Formula; Symmetry; Functional; Remark; Result
ScAu2Sb; I4/mmm; PET-MAD-S 1.6 (machine-learned potential); -; average volume per atom 19.7 Å3/atom
TiHf₂S₂Se₄; P3m1; rev-vdW-DF2; -; calculated band gap 0.00 eV
Ga₂Sr₃O₆; I4/mmm; HSE06; -; ΔH_f -2.50 eV/atom
nickel diselenide; P3̄m1; LDA; -; "DOS near E_F (about ±0.2 eV) 0.458 states/eV per atom; avg. Fermi velocity v_F 5.652 10⁵ m/s"
Na2SrGeCl6; R3; PBEsol; doubtful; hole eff. mass (directional harmonic avg.) 3.200 mₑ
PbHf₃Ba₄O₁₂; P4/mmm; AM05; -; effective mass of electrons 0.48 mₑ
HfVCN; I4₁md; r²SCAN; -; DOS near E_F (about ±0.2 eV) 0.522 states/eV per atom
Cs2SiCl6; Fm-3m; LDA; -; ΔH_f -1.82 eV/atom